SiO$_{2}$(101) (α-cristobalite, 4.9 single silanols/nm²), band of the C-C stretch of CH3 bonded to C (the 3rd highest in wavenumber of 3 such; 2 modes per cell) at the reacting site after the step O-H* + Mo(NtBu)2(NMe2)2 → O-Mo(NtBu)2(NMe2)* + HNMe2, lateral cell size 1.6 nm² by rev-vdW-DF2 (remark: such values missed their lab check in r2SCAN+rVV10; the product may have lower forms) => harmonic wavenumber (intensity-weighted mean) 791 cm-1